DFT results

When aluminum interstitial in amorphous Al3O3N (charge q = +1, average of all cells) is calculated with r2SCAN (remark: not checked against measurements; a learned potential made the glass; charge or spin leaves the guest in some cells; a lower path may be missing), the migration barrier over 10 Å from the lowest-energy site is 2.97 eV.